DFT results

Calculations on KLuO2 (space group P6_3/mmc) with MACE-MPA-0 (machine-learned potential) yield a formation enthalpy of -2.97 eV atom⁻¹.
With DFT (LDA), we obtain for RbLi2SbBr6 (space group R-3) a formation enthalpy of -1.50 eV atom⁻¹.